Computed values

With transition-state theory on r2SCAN+rVV10 (no better than guessing on published processes), we obtain for the initial uptake of pentakis(dimethylamido)tantalum with no inhibitor on bare Cu(111) vs. amorphous Si3N4, NH2 and NH densities 4.3 and 4.3 nm⁻² (precursor pressure of 10 Pa) (remark: this method missed its lab check on sticking probabilities; first steps on ideal surfaces, not a film's selectivity; one patch of a glass that a learned potential made; the slab has a lower form; this approach missed its lab check on selectivity; uptake on Cu(111) may be too high) a log10 of the uptake rate on Cu(111) over that on Si3N4 (150 °C) of 2.9, a log10 of the uptake rate on Cu(111) over that on Si3N4 (250 °C) of 3.8 and a log10 of the uptake rate on Cu(111) over that on Si3N4 (350 °C) of 4.1.